HSE06 gives ULi<sub>2</sub>Rb<sub>3</sub>Br<sub>9</sub> (P-3m1, No. 164) a computed energy band gap of 2.9 eV.
HSE06 predicts that CuLiCsBr<sub>4</sub> (P-1, No. 2) has a computed energy band gap of 2.0 eV.
r2SCAN predicts that NaPdHg (Imma) has a computed energy band gap of 0.0 eV.
r2SCAN gives Mn2GaC (R-3m) a computed energy band gap of 0.0 eV.